Calculated properties

formula	symmetry	case	theory	principal EFG component Vzz at Al [10²¹ V/m²]	EFG asymmetry parameter η at Al	²⁷Al quadrupolar coupling constant [MHz]	highest ²⁷Al NQR frequency [MHz]
Al2RbF7	#13	element: Al	r2SCAN	-1.31	0.02	4.66	1.40